DFT results

amorphous In-Zn-O with In:Zn = 2:1, O atom (bonded to 2 In and 2 Zn at 1.96 to 2.14 Å), defect-free, quenched sample 1 by r2SCAN (remark: such values missed their lab check; a learned potential made the glass) => quadrupole coupling C_Q of ¹⁷O 2.55 MHz, field-gradient asymmetry η 0.58
amorphous In-Zn-O with In:Zn = 1:3, O atom (bonded to 3 Zn; to 4 Zn without the defect; 1.67 Å from the defect) at interstitial H (charge -1; as a hydroxyl; nearest metals Zn at 2.3 Å, Zn at 2.4 Å, Zn at 2.5 Å, Zn at 2.7 Å and Zn at 2.9 Å) by LAK on r2SCAN geometries (remark: such values missed their lab check; a learned potential made the glass; it may ionize in a larger cell; metals trap two of the electrons, and in HSE06 such forms are almost never as stable as charge +1; includes a lasting rearrangement of the glass) => quadrupole coupling C_Q of ¹⁷O 2.27 MHz
Ga2O3 (amorphous), O atom (bonded to 3 Ga; 3.10 Å from the defect) at interstitial H (charge +1; as a hydroxyl; nearest metals Ga at 2.3 Å, Ga at 2.4 Å, Ga at 2.5 Å, Ga at 2.7 Å and Ga at 3.1 Å) by HSE06 on r2SCAN geometries (remark: such values missed their lab check; a learned potential made the glass) => quadrupole coupling C_Q of ¹⁷O 5.08 MHz
amorphous oxide with a metal composition of In:Ga:Zn = 1:3:2, O atom (bonded to 1 Ga and 2 Zn; 3.58 Å from the defect) at an O vacancy holding two H (charge +2; as one H on metal and a hydroxyl; the missing O was bonded to 2 In and 1 Ga; nearest metals Ga at 1.9 Å, In at 2.1 Å, In at 2.2 Å, Ga at 3.2 Å and Ga at 3.2 Å) by LAK on r2SCAN geometries (remark: such values missed their lab check; a learned potential made the glass) => quadrupole coupling C_Q of ¹⁷O 4.85 MHz